Calculated properties

Within r2SCAN meta-GGA, RbTl2In3F12 (space group R-3m) is found to have a conduction-band effective mass parallel to the ab plane of 0.74 mₑ and an electron effective mass along c of 0.65 mₑ.